First-principles data

the surface reaction CH2C(O)CHC(C)O_ads → CH2C(CH)O_ads + CCO_ads over Ru(10-11) was studied in r2SCAN+rVV10//rev-vdW-DF2 (remark: not checked against measurements), where its Δ_rE for separately adsorbed species equals 0.18 eV.

Within RPBE//r2SCAN+rVV10, the reaction Hf(NO3)4 → HfN4O12* (scission of its N-O bond) on bare Mo(110) (1.12 nm² cell) (remark: not checked against measurements; other bonds change too) is found to have a ΔE, separated reactants → adsorbed products of -6.42 eV.